Formula  Space group  Method  Remark  Formation energy [eV per atom]
WTa<sub>2</sub>CB<sub>2</sub>  Amm2, No. 38  LDA  doubtful: it includes the strain energy of another functional's geometry  0.1
RuCu4  I4/mmm  SG4  -  0.2
CuBa<sub>2</sub>O<sub>2</sub>F  R-3m, No. 166  r²SCAN+D3(BJ)-ATM  -  -2.6
TaNbTiC<sub>3</sub>  Imm2, No. 44  r²SCAN  -  -0.9
Cd<sub>3</sub>SeTe<sub>2</sub>  P3m1, No. 156  HSE06  doubtful: it includes the strain energy of another functional's geometry  -0.6
Be2PbZnTe4  P3m1  HSE06  -  -0.4
SnThK<sub>2</sub>SeS<sub>3</sub>  Pm, No. 6  LAK  doubtful: it includes the strain energy of another functional's geometry  -1.6
Sc<sub>4</sub>PAsBiSb  P2/m, No. 10  PET-OMat-S (machine-learned potential)  -  -1.1
GaRb<sub>2</sub>AgF<sub>6</sub>  P-3m1, No. 164  LDA  doubtful: it includes the strain energy of another functional's geometry  -2.5
RaAlO6I  P312  PBEsol  -  -1.9
Ru2AlSi2  P-3m1  HSE06  -  -0.5
Cd<sub>2</sub>BeSTe<sub>2</sub>  I-4m2, No. 119  rSCAN  -  -0.6
VNb<sub>3</sub>CN<sub>2</sub>  Immm, No. 71  PBEsol  -  -1.0
MoCo<sub>3</sub>N<sub>4</sub>  Pmn2<sub>1</sub>, No. 31  LDA  doubtful: it includes the strain energy of another functional's geometry  -0.3
La3CaAu  Pm-3m  MACE-MPA-0 (machine-learned potential)  -  -0.1
Au<sub>4</sub>Rb<sub>6</sub>BrCl  I4/mmm, No. 139  PBEsol+D3(BJ)  doubtful: it includes the strain energy of another functional's geometry  -0.7
Co<sub>2</sub>SiGe<sub>2</sub>  P-3m1, No. 164  r²SCAN  -  -0.1
Mn<sub>2</sub>NbZr  P4/mmm, No. 123  PET-OMat-S (machine-learned potential)  -  -0.1
YGa3  Pm-3m  PBEsol  -  -0.6
MgCa<sub>2</sub>Te<sub>3</sub>  P-3m1, No. 164  SCAN+rVV10  -  -1.5
Ga<sub>3</sub>In<sub>3</sub>Sc<sub>4</sub>La<sub>2</sub>  I4/mmm, No. 139  r²SCAN+SOC  -  -0.6
SnCoNa<sub>2</sub>O<sub>4</sub>  P2/m, No. 10  r²SCAN  -  -1.7
Cd5SSe4  I4/mmm  SCAN  -  -0.6
AgCuSb  F-43m  HSE06  doubtful: it includes the strain energy of another functional's geometry  0.2